First-principles data

1. WTi3O8 in Immm, No. 71: r2SCAN lattice parameter along the a axis 5.948 angstrom, lattice constant b 6.537 angstrom, lattice constant c 6.630 angstrom, theoretical density 5.867 g/cm3, mean nearest-neighbour (NN) spacing 1.967 angstrom, shortest W–neighbor distance in the first coordination shell 1.969 angstrom
2. PuGe3 in Pm-3m, No. 221: PBEsol (remark: not the ground state) lattice parameter along the a axis 4.182 angstrom, theoretical density 10.48 g/cm3, mean nearest-neighbour (NN) spacing 2.957 angstrom [measured: a = 4.223 Å (cubic), density 10.07 g/cm³ (AuCu3 type, X-ray)]
3. NiPdIn2 in Pmm2, No. 25, (001) in-plane biaxial strain of -1%: r2SCAN lattice parameter along the a axis 3.182 angstrom, lattice constant b 4.473 angstrom, lattice constant c 13.63 angstrom, theoretical density 10.13 g/cm3, mean nearest-neighbour (NN) spacing 2.719 angstrom, shortest Ni–neighbor distance in the first coordination shell 2.672 angstrom
4. Sn3Pb3S2Te4 in Pm: HSE06 lattice parameter along the a axis 7.671 angstrom, lattice constant b 4.413 angstrom, lattice constant c 11.05 angstrom, theoretical density 6.888 g/cm3, mean nearest-neighbour (NN) spacing 2.908 angstrom, lattice angle β of the conventional cell 90.38 °
5. Ta5Mn in Cmmm, No. 65, (001) in-plane biaxial strain of -1.5%: r2SCAN lattice parameter along the a axis 4.550 angstrom, lattice constant b 13.40 angstrom, lattice constant c 3.265 angstrom, theoretical density 16.00 g/cm3, mean nearest-neighbour (NN) spacing 2.718 angstrom, shortest Ta–neighbor distance in the first coordination shell 2.639 angstrom
6. Sc4As3 in R-3m, No. 166, under 4 GPa: r2SCAN lattice parameter along the a axis 3.929 angstrom, lattice constant c 31.89 angstrom, theoretical density 4.726 g/cm3, mean nearest-neighbour (NN) spacing 2.629 angstrom, mean first-shell distance ⟨R⟩ for the Sc site 2.682 angstrom
7. TaOsAgO6 in P312, -1% biaxial strain in the (0001) plane: r2SCAN lattice parameter along the a axis 5.176 angstrom, lattice constant c 4.861 angstrom, theoretical density 8.468 g/cm3, mean nearest-neighbour (NN) spacing 1.994 angstrom, shortest Ag–neighbor distance in the first coordination shell 2.338 angstrom, maximum first-shell Ag–neighbour separation r_max 2.338 angstrom
8. LiGaPb2O6 in P-31m, No. 162: r2SCAN lattice parameter along the a axis 5.387 angstrom, lattice constant c 4.701 angstrom, theoretical density 8.252 g/cm3, mean nearest-neighbour (NN) spacing 2.054 angstrom
9. γ′-TiCo3, +0.75% [111] uniaxial strain: PBEsol lattice parameter along the a axis 3.554 angstrom, theoretical density 8.313 g/cm3, mean nearest-neighbour (NN) spacing 2.506 angstrom, shortest Ti–neighbor distance in the first coordination shell 2.506 angstrom, maximum first-shell Ti–neighbour separation r_max 2.520 angstrom, ⟨ε_⊥⟩ -0.080 % [measured: unstrained TiCo3 (cubic, Pm-3m): a = 3.613 Å]
10. LaRuPbSi in P21/m, No. 11, +2% [010] uniaxial strain: r2SCAN lattice parameter along the a axis 4.530 angstrom, lattice constant b 4.504 angstrom, lattice constant c 9.073 angstrom, theoretical density 8.713 g/cm3, mean nearest-neighbour (NN) spacing 2.631 angstrom, shortest Si–neighbor distance in the first coordination shell 2.368 angstrom
11. Ag3P11 in Cm, No. 8, under 4.5 GPa: HSE06 lattice parameter along the a axis 12.80 angstrom, lattice constant b 7.422 angstrom, lattice constant c 6.476 angstrom, theoretical density 4.096 g/cm3, mean nearest-neighbour (NN) spacing 2.220 angstrom, shortest Ag–neighbor distance in the first coordination shell 2.430 angstrom [measured: Ag3P11 (monoclinic, Cm) at ambient pressure: density 3.88 g/cm³ (X-ray density, X-ray diffraction)]
12. Mg2Cu4SiGeS6Se2 in Cm, at 5 GPa: r2SCAN lattice parameter along the a axis 10.22 angstrom, lattice constant b 7.619 angstrom, lattice constant c 7.621 angstrom, theoretical density 4.216 g/cm3, mean nearest-neighbour (NN) spacing 2.232 angstrom, shortest Mg–neighbor distance in the first coordination shell 2.398 angstrom
13. C12F8N4S2 in C2/m, at 3 GPa: r²SCAN+D3(BJ) lattice parameter along the a axis 9.832 angstrom, lattice constant b 5.769 angstrom, lattice constant c 10.16 angstrom, theoretical density 2.401 g/cm3, mean nearest-neighbour (NN) spacing 1.355 angstrom, shortest F–neighbor distance in the first coordination shell 1.298 angstrom
14. SiO2 in P1, No. 1: PBEsol lattice parameter along the a axis 4.938 angstrom, lattice constant b 7.110 angstrom, lattice constant c 7.120 angstrom, theoretical density 1.927 g/cm3, mean nearest-neighbour (NN) spacing 1.622 angstrom, minimum nearest-neighbour distance for Si 1.611 angstrom [measured: density 2.281 g/cm³ (α-tridymite, triclinic (pseudo-orthorhombic))]
15. AgCuAl2S4 in I-42m, No. 121: HSE06 lattice parameter along the a axis 5.294 angstrom, lattice constant c 11.35 angstrom, theoretical density 3.693 g/cm3, mean nearest-neighbour (NN) spacing 2.314 angstrom, shortest Al–neighbor distance in the first coordination shell 2.275 angstrom, maximum first-shell Al–neighbour separation r_max 2.275 angstrom
16. C10H7F2N3O in P-1, No. 2, under 1.5 GPa: HSE06+D3 lattice parameter along the a axis 4.616 angstrom, lattice constant b 9.541 angstrom, lattice constant c 10.16 angstrom, theoretical density 1.732 g/cm3, mean nearest-neighbour (NN) spacing 1.184 angstrom, shortest N–neighbor distance in the first coordination shell 1.316 angstrom
17. Ni2AgCu2Al5 in C2/m, No. 12: r2SCAN lattice parameter along the a axis 12.10 angstrom, lattice constant b 4.039 angstrom, lattice constant c 6.813 angstrom, theoretical density 5.799 g/cm3, mean nearest-neighbour (NN) spacing 2.446 angstrom, lattice angle β of the conventional cell 123.1 °
18. In4GaP3As2 in Imm2, No. 44, (001) in-plane biaxial strain of +2%: HSE06 lattice parameter along the a axis 4.247 angstrom, lattice constant b 21.33 angstrom, lattice constant c 5.751 angstrom, theoretical density 4.921 g/cm3, mean nearest-neighbour (NN) spacing 2.520 angstrom, shortest Ga–neighbor distance in the first coordination shell 2.396 angstrom
19. Ti4TaC5 in I4/m, No. 87, under 5 GPa: r2SCAN lattice parameter along the a axis 6.849 angstrom, lattice constant c 4.335 angstrom, theoretical density 7.063 g/cm3, mean nearest-neighbour (NN) spacing 2.150 angstrom, shortest Ti–neighbor distance in the first coordination shell 2.146 angstrom, maximum first-shell Ti–neighbour separation r_max 2.177 angstrom
20. C6FI2N3O6 in C2, No. 5, +2% [001] uniaxial strain: HSE06+D3 lattice parameter along the a axis 10.90 angstrom, lattice constant b 8.742 angstrom, lattice constant c 6.506 angstrom, theoretical density 2.599 g/cm3, mean nearest-neighbour (NN) spacing 1.372 angstrom, shortest F–neighbor distance in the first coordination shell 1.315 angstrom
21. double perovskite Sr2CoNbO6 in Fm-3m, No. 225: r2SCAN lattice parameter along the a axis 7.770 angstrom, theoretical density 5.991 g/cm3, mean nearest-neighbour (NN) spacing 2.085 angstrom
22. MnFe8Pt2Ni in Pmm2, No. 25: PBEsol (remark: doubtful) lattice parameter along the a axis 3.574 angstrom, lattice constant b 3.633 angstrom, lattice constant c 10.78 angstrom, theoretical density 11.28 g/cm3, mean nearest-neighbour (NN) spacing 2.490 angstrom
23. In2BiSb in P21/m: PBEsol lattice parameter along the a axis 4.810 angstrom, lattice constant b 4.874 angstrom, lattice constant c 9.675 angstrom, theoretical density 8.206 g/cm3, mean nearest-neighbour (NN) spacing 3.046 angstrom, lattice angle β of the conventional cell 90.00 °
24. La2FeRhGe4 in Amm2, +1.5% biaxial strain in the (010) plane: r2SCAN lattice parameter along the a axis 4.244 angstrom, lattice constant b 4.213 angstrom, lattice constant c 18.18 angstrom, theoretical density 7.430 g/cm3, mean nearest-neighbour (NN) spacing 2.643 angstrom, shortest La–neighbor distance in the first coordination shell 3.243 angstrom